1. clean (111) surface of iridium, C atom (in C8H13Pt; bonded to H and 2 C, and to Ir of the surface; one of 2 alike) of the adsorbed product of the step Pt(MeCp)Me3 → Pt(MeCp)Me2* + Me*, surface coverage 0.98 nm⁻²: PBEsol ΔSCF on r2SCAN+rVV10 geometries (remark: not checked against measurements; the product may have lower forms) core-level C 1s binding-energy shift (relative to C bonded to H, 2 C and Pt in gaseous Pt(MeCp)Me3, C-C 1.43 Å, C-Pt 2.33 Å, after adding the adsorbate-free surface's work function) -0.66 eV
2. interstitial Si near the interface of SiO2 on Si3N4, 1.8 Å into the amorphous SiO2 from interface 1, bonded to 1 N + 2 O + 1 Si at charge +2, bonded to 2 O + 2 Si at charge 0: r2SCAN meta-GGA (remark: one site in one model; includes a wider rearrangement of the stack; the defect moves or rebonds away from this site; not converged with the cell's size; the same calculation in HSE06 missed its lab check) defect effective U parameter centered on charge state +1 -0.54 eV
3. SiH2Cl2(a) → SiHCl2(a) + H(a) on Si-terminated TaSi2(10-12) predosed to a coverage of 6.5 I atoms/nm², surface cell area 1.53 nm²: optB88-vdW//rev-vdW-DF2 (remark: the same calculation in rev-vdW-DF2 missed its lab check on clean surfaces' barriers; the surface itself rearranges; an adsorbed state may be short-lived; it may split as it lands; the barrier may be too high, as the path starts above the reactants' lowest state; the layer rearranges into a higher form than its reference, and a lower one may exist; the search may have missed a lower arrangement of the layer) transition-state energy relative to the adsorbed reactant 2.83 eV
4. amorphous indium gallium zinc oxide with an atomic ratio of In:Ga:Zn = 1:3:6, Zn atom (bonded to 4 O; 3.24 Å from the defect) at an O vacancy holding one H (charge +1; as H on metal; the missing O was bonded to 4 Zn; nearest metals Zn at 2.0 Å, Zn at 2.0 Å, Zn at 2.9 Å, Zn at 2.9 Å and Zn at 3.3 Å): HSE06 on r2SCAN geometries (remark: such values missed their lab check; a learned potential made the glass) ⁶⁷Zn quadrupolar coupling constant C_Q 22.2 MHz
5. amorphous In2O3, O atom (bonded to 4 In; 3.75 Å from the defect) at an O vacancy (charge 0; the missing O was bonded to 3 In; nearest metals In at 1.8 Å, In at 2.0 Å, In at 2.6 Å, In at 3.5 Å and In at 3.8 Å): r2SCAN meta-GGA (remark: such values missed their lab check; a learned potential made the glass; the structure isn't a minimum in HSE06) ¹⁷O C_Q 3.72 MHz, quadrupolar asymmetry parameter η_Q 0.17
6. clean (110) surface of molybdenum, band of the rock of CH3 bonded to two Mo and Pt (2 modes per cell) at the reacting site after the step Pt(MeCp)Me3 → Pt(MeCp)Me2* + Me*, cell area 1.1 nm²: r2SCAN+rVV10 (remark: such values missed their lab check in r2SCAN+rVV10; other bonds also changed, which the equation doesn't show; the product may have lower forms) intensity-weighted mean harmonic frequency 743 cm^-1, harmonic wavenumber with deuterium substituted for hydrogen 557 cm^-1
7. Ru(0001), with a full layer of H in fcc hollows, Ga atom (bonded to 3 Cl, and to Ru of the surface) of intact adsorbed GaCl3, coverage 0.99 per nm²: r2SCAN ΔSCF on r2SCAN+rVV10 geometries (remark: its lab check passed, but had no case like this; its calibration, in a metal, may not carry over) Ga 2p3/2 core-level binding energy relative to E_F (calibrated against one experimental peak) 1116.81 eV
8. the reaction AlH2I* → AlH2* + I* on Al-terminated NiAl(100): RPBE//rev-vdW-DF2 transition-state energy relative to the adsorbed reactant 0.08 eV, apparent activation energy relative to the gas-phase reactant -2.02 eV
9. indium gallium zinc oxide (InGaZnO4) (P2/m, No. 10), point defect N_i, Ga and Zn ordered in rows, charge 0, spin 1/2, about Cs symmetry, nucleus: O with 1 N at 1.34 Å and 2 In at 2.15 Å, 1.34 Å from the atom with the most spin: PBEsol on HSE06 geometries (remark: the sign means little, as η is near 1) ¹⁷O quadrupolar coupling constant C_Q 10.4 MHz
10. aqueous conversion of [Sc(C4H5O6)(H2O)6]²⁺ (dodecahedral, singlet, ligand bound by 1 alcohol OH and 1 carboxyl O, protonated at alcohol O, carboxyl O and coordinated alcohol O) to [Sc(C4H5O6)(H2O)5]²⁺ (square antiprismatic, singlet, ligand bound by 1 alcohol OH and 2 carboxyl O, protonated at alcohol O, carboxyl O and coordinated alcohol O), balanced by liquid water; ligand, in any protonation state: L-tartrate: LC-ωPBE-D3(BJ)/SMD//B3LYP-D4 with no outer waters (remark: not checked against measurements) ΔG° at 25 °C -3.3 kJ/mol
11. baddeleyite-type hafnium dioxide, La_Hf–H_i center, charge 0, C1 symmetry, atom: the defect's H, with 1 O, 1 Hf and 1 La as neighbours: r2SCAN meta-GGA largest principal self-force constant with all other atoms frozen 43.0 eV/Å², self-force constant along the middle principal axis with the rest of the lattice frozen 3.09 eV/Å², self-force constant along the softest principal axis with the rest of the lattice frozen 1.61 eV/Å², E_ZP(H) − E_ZP(D) in the harmonic approximation 88 meV
12. 4H-carborundum, S_C–N_i center, 4H polytype, charge +1, C1 symmetry, local vibrational mode: the highest of 2 found about its light atoms, an asymmetric C-N-Si stretch: r2SCAN meta-GGA ω_harm 1312 cm^-1, harmonic vibrational frequency with the defect's ¹⁴N replaced by ¹⁵N 1282 cm^-1, ω_harm (one ¹²C → ¹³C, 1.43 Å from defect N) 1301 cm^-1
13. bare wurtzite ZnO(10-10), ordered monolayer of the sulfonic acid C8H18O3S (R-SO3H → RSO3* + H*, R = octyl, H* on a surface anion), 3.98 molecules per nm², 2 per cell: optB88-vdW on rev-vdW-DF2 geometries (remark: this kind of calculation missed its lab check; such changes were mostly too negative) work function shift ΔΦ on coating (vacuum-level step, excluding band bending) -0.11 eV
14. α-cristobalite SiO2(101) surface with 4.9 single silanol groups per nm², band of the O-H stretch of hydrogen-bonded OH bonded to Si (the higher in wavenumber of 2 such; one mode per cell) at the reacting site before the step O-Mo(NMe2)3* → O-MoH(NMe2)2* + MeN=CH2 (earlier: Mo(NMe2)4 binds at O-H and loses NMe2 as HNMe2), cell area 1.6 nm²: r2SCAN+rVV10 average length of the stretching bonds 0.976 Å, Cartesian interatomic force constant along the bond 43.5 eV/Å², hydrogen-to-oxygen distance in the hydrogen bond 2.04 Å
15. rhombohedral lanthanum aluminum oxide (R-3c, No. 167), point defect Sr_La, charge -1, atom: O with 2 Al at 1.89 Å, 1 Sr at 2.58 Å and 3 La at 2.66 to 2.78 Å, 2.6 Å from the defect: r2SCAN ΔSCF (remark: such values missed their lab check) O 1s core-level binding energy shift from the defect-free crystal -0.22 eV, O 1s initial-state CLS vs. defect-free bulk -0.30 eV, core-hole screening component of the oxygen 1s XPS chemical shift vs. the defect-free crystal 0.08 eV
16. zirconium orthosilicate (ZrSiO4) (I41/amd, No. 141), point defect N_i, ground-state configuration along the migration path: HSE06 hybrid DFT (remark: a rival form or path lies close; not checked against measurements) lowest principal value of the defect elastic dipole, q = -3, Fermi energy at the valence-band maximum (expansion positive) 5.1 eV, middle eigenvalue of the elastic dipole tensor, charge state -3, E_F at the valence band maximum (positive for lattice expansion) 7.5 eV, maximum eigenvalue of the elastic dipole tensor P_ij for q = -3 and E_F = E_VBM (positive = expansive) 19.7 eV